{"compound": "Sb substituting for one Co atom at a depth of 3.8 Å in Co/Si-terminated CoSi2(110)", "method": "RPBE on rescaled rev-vdW-DF2 geometries", "remark": "the same calculation in rev-vdW-DF2 missed its lab check on pure metals", "substitution energy (Sb taken from gaseous SbH3 minus 3/2 H2, Co returned to ferromagnetic solid Co) [eV]": 2.73}
{"compound": "substitutional Li on the Ni site in amorphous Ni60Nb40", "system": "mean across local environments, one per site", "method": "RPBE on r2SCAN geometries", "remark": "not checked against measurements; a learned potential made the glass; only 2 sites gave a value", "substitution energy (against bulk Li and bulk Ni) [eV]": 1.06}